Simulation summary

oxygen interstitial (O_i) in low-density amorphous InGaZnO4, density 5.53 g/cc, at a site where it rests at charge 0 as a peroxide ion, with O bonded to Zn at 2.00 Å, In at 2.16 Å, and O bonded to Zn at 2.06 Å, Zn at 2.11 Å, In at 2.28 Å
functional: HSE06
remark: a learned potential made the glass; not checked against measurements, and a related check on crystals missed; the RPA puts such levels lower in energy; one site in one model; includes a lasting rearrangement of the glass
(0/−2) charge transition level below the CBM: 0.92 eV

interstitial hydrogen in amorphous indium tin zinc oxide (In:Sn:Zn = 4:1:1), mean over sites
functional: HISS
remark: a learned potential made the glass; not checked against measurements
thermodynamic transition level (+1/-1) below E_C (only the hydride considered at q = -1): -0.99 eV

interstitial H in amorphous Ga-Zn-O with an Ga/Zn atomic ratio of 1/5, mean over samples
functional: DD-PBE0
remark: a learned potential made the glass; not checked against measurements; some of its traps are shallow in r2SCAN, and may ionise in a larger cell
depth of the thermodynamic transition level ε(+1/-1) below the CBM, using the most stable site for each charge: -0.05 eV